compound  space group  case  theory  result
digold trioxide  Fdd2  (1 1 1) surface plane, top layer O, then Au  DFT-r2SCAN  average surface energy of the two slab faces 0.89 J/m2; position of filled surface states above the valence band edge 0.33 eV; unoccupied surface-state position below the conduction band edge 0.83 eV; directionally averaged mean tensile surface stress f -0.2 N/m
Fe7Pt  Im-3m  (1 0 0) surface plane, top layer Fe3Pt, then 4 Fe and, on the other side, top layer 4 Fe, then Fe3Pt  DFT-r2SCAN  average surface energy of the two slab faces 2.48 J/m2; directionally averaged mean tensile surface stress f 2.4 N/m
Sc4Ir7Si6  Im-3m  (2 1 1) surface plane, top layer 2 Sc, then Si and, on the other side, top layer Si, then 2 Si  DFT-r2SCAN  average surface energy of the two slab faces 2.14 J/m2; directionally averaged mean tensile surface stress f 1.6 N/m
Ba2Al6O11  Pnnm  (0 1 0) surface plane, top layer 2 Al, then O and, on the other side, top layer Ba, then 2 O  DFT-r2SCAN  average surface energy of the two slab faces 1.49 J/m2; position of filled surface states above the valence band edge 0.61 eV; directionally averaged mean tensile surface stress f -0.3 N/m
filled skutterudite UFe4P12  -  (1 0 0) surface plane, top layer UP4, then 4 P and, on the other side, top layer 4 P, then 4 Fe  DFT-r2SCAN  average surface energy of the two slab faces 1.54 J/m2; directionally averaged mean tensile surface stress f 0.5 N/m
Nb6Co16Si7  Fm-3m  (1 0 0) surface plane, top layer 4 Co, then 4 Co and Nb and, on the other side, top layer Nb4Si3, then 4 Co  DFT-r2SCAN  average surface energy of the two slab faces 2.77 J/m2; directionally averaged mean tensile surface stress f 2.3 N/m
MnAl3  I4/mmm  (1 0 1) surface plane, top layer Al, then Mn and, on the other side, top layer Al, then Al and Mn  DFT-r2SCAN  average surface energy of the two slab faces 1.51 J/m2; directionally averaged mean tensile surface stress f 1.8 N/m
YSc3(BO3)4  P-1  (0 1 0) surface plane, top layer 2 O, then YScB2O2 and, on the other side, top layer O, then O and Sc2B2O2  DFT-r2SCAN  average surface energy of the two slab faces 0.93 J/m2; position of filled surface states above the valence band edge 0.53 eV; directionally averaged mean tensile surface stress f 1.3 N/m